Simulation summary

Compound, Symmetry, System, Method, Result
MoFeBa₂O₆, P4/mmm, P4/mmm atomic arrangement with 33% mixed pairs, DFT (PBEsol), calculated density 6.692 g/cc; mean nearest-neighbour (NN) spacing 2.109 Å
Ge₂Sc₂S₅, P3̄m1, -, rev-vdW-DF2, calculated density 3.530 g/cc; mean nearest-neighbour (NN) spacing 2.598 Å; a-axis lattice constant 3.762 Å; length of lattice vector c 15.18 Å; mean Sc-site bond distance (CN = 3) 2.480 Å
Pb₂Zr₂Ca, P4/nmm, -, DFT (PBEsol), calculated density 7.606 g/cc; mean nearest-neighbour (NN) spacing 3.021 Å; a-axis lattice constant 4.440 Å; length of lattice vector c 14.11 Å; avg. 1NN shell distance (Zr site) 3.064 Å
RuMoSi, F4̄3m, -, DFT (PBEsol), calculated density 7.854 g/cc; mean nearest-neighbour (NN) spacing 2.491 Å; a-axis lattice constant 5.753 Å; mean Mo-site bond distance (CN = 4) 2.491 Å